| formula | space group | functional | maximum local spin magnetic moment μ$_{spin}$ within a sphere [μB] |
|---|---|---|---|
| CaY$_3$Co | Pm$\bar{3}$m | r²SCAN | 0.62 |
| FeNiAl$_2$ | P4/mmm | r²SCAN | 1.19 |